{"compound": "cubic LaPb3 (100)/cubic silicon (100) stack", "method": "r2SCAN+rVV10", "shortest nearest-neighbour distance across the interface [angstrom]": 2.76, "interfacial dipole shift [eV]": -1.42}
{"compound": "hexagonal Ti2GaC (0001)/fcc silver (111) stack", "method": "r2SCAN+rVV10", "work per unit area to separate the interface into two free surfaces [J m⁻²]": 3.29, "shortest nearest-neighbour distance across the interface [angstrom]": 2.63, "contact potential difference V_CPD [eV]": 0.305}
{"compound": "trigonal hafnium disulfide (0001) on a hexagonal cadmium selenide (10-10) substrate", "method": "r2SCAN+rVV10 with HSE06 band edges", "VBM of the film relative to the substrate [eV]": -0.719, "CBM of the film relative to the substrate [eV]": -0.331}
{"compound": "junction between Ga0.8125Al0.1875N and In0.0625Al0.375Ga0.5625N on Ga0.8125Al0.1875N(10−10)", "method": "HSE06 + SOC", "remark": "this method failed a lab check: barrier for holes", "VBM of the first layer relative to the second layer [eV]": 0.0459}
{"compound": "Zr2La2O7 pyrochlore", "method": "DFT-HSE06", "calculated direct gap Eg^dir [eV]": 5.60}
{"compound": "CH/tungsten ditelluride van der Waals heterostructure", "method": "r2SCAN+rVV10 with HSE06 band edges", "CBM of the top layer relative to the bottom layer [eV]": 2.49}
{"compound": "tetragonal tantalum phosphide (101)/orthorhombic bismuth oxysulfide (110) stack", "method": "r2SCAN+rVV10", "remark": "this method failed a lab check: work of separation", "work per unit area to separate the interface into two free surfaces [J m⁻²]": 1.21}
{"compound": "rhodium (111)–cadmium fluoride (111) interface", "method": "r2SCAN+rVV10", "remark": "this method failed a lab check: a work of adhesion's change between two substrates", "reversible work per unit area to separate the interface into two free surfaces [J m⁻²]": 0.960, "work of adhesion (capped at twice the metal surface energy) [J m⁻²]": 0.958, "Young contact angle θY [degrees]": 130}